Simulation summary

* CoAg in P4/mmm: DFT-r2SCAN (remark: doubtful: it includes the strain energy of another functional's geometry) mixing enthalpy (reference states: Ag and Co, both in space group Fm-3m) 440.3 meV per atom